Computed values

1. La3AgSn2 (Pnma): r2SCAN meta-GGA sizes of spin moments (with spin-orbit coupling, La) 0.22 μB, net spin moment (with spin-orbit coupling) 1.91 μB per formula unit
2. PuMg2Sb2 (P-3m1): r2SCAN+rVV10 sizes of spin moments (with spin-orbit coupling, Pu) 5.22 μB, net spin moment (with spin-orbit coupling) 5.83 μB per formula unit
3. Rb2Pt3NpO12 (R-3m): r2SCAN meta-GGA sizes of spin moments (with spin-orbit coupling, Pt) 0.24 μB, net spin moment (with spin-orbit coupling) 2.55 μB per formula unit
4. Na3SrEu2Sb3 (Amm2): r2SCAN+rVV10 sizes of spin moments (with spin-orbit coupling, Eu) 6.91 μB, net spin moment (with spin-orbit coupling) 13.95 μB per formula unit